HSE06 run on cubic Ga3AlP4 (gallium aluminum phosphide) in P-43m, Si_i, an ordered alloy (remark: the guest may have taken a host atom's site) finished: nearest-neighbor Si-P distance (charge state +4) = 2.25 Å, nearest-neighbor Si-P distance (charge state 0) = 2.27 Å, nearest-neighbor Si-Ga distance (charge state -2) = 2.32 Å